According to r2SCAN+rVV10, the BiSb2Te4(0001) surface (No. 166) (outermost layer Te, subsurface Sb) has a cleavage energy E_cl of 23.2 meV/Å² and an isotropic surface stress f (tensile positive) of 0.5 N/m.
According to r2SCAN+rVV10, the AuAlTe2(010) surface (No. 72) (outermost layer Te, subsurface AuAl) has a cleavage energy E_cl of 22.5 meV/Å² and an isotropic surface stress f (tensile positive) of 0.4 N/m.
At the r2SCAN+rVV10 level, the CoPtTe4(100) surface (No. 10) (outermost layer 2 Te, subsurface CoPt) shows a cleavage energy E_cl of 41.4 meV/Å² and an isotropic surface stress f (tensile positive) of 1.1 N/m.
At the r2SCAN+rVV10 level, the C12H12CdN12(101) surface (No. 2) (outermost layer half a layer of N, subsurface C, half a layer of N and C) shows a cleavage energy E_cl of 18.2 meV/Å², an E_SS − E_V (filled surface states) of 0.29 eV and an isotropic surface stress f (tensile positive) of 0.1 N/m.